Calculated properties

A gain peak (mostly the Si-H stretch of SiH3 bonded to O; the highest in wavenumber of 3 such) in the infrared difference spectrum (after less before, reacting groups only, field normal to the surface, 20 cm-1 line width) of the step O-H* + SiH3(NiPr2) → O-SiH3* + HNiPr2 on amorphous SiO2 with 4.1 OH per nm² (1.5 nm² cell) was studied in r²SCAN+rVV10 (remark: such values missed their lab check in r2SCAN+rVV10; one small patch, and a learned potential made the glass; the product may have lower forms), where its ω_harm equals 2273 cm-1.

Within RPBE at r²SCAN's lattice, Te on Si's site next to interstitial O in diamond cubic Si (Fd-3m) (charge +1, Cs symmetry, local vibrational mode: the highest of 2, an asymmetric Si-O-Si stretch) is found to have a vibrational wavenumber in the harmonic approximation using a cell with 64 sites and a single k point of 1067 cm-1.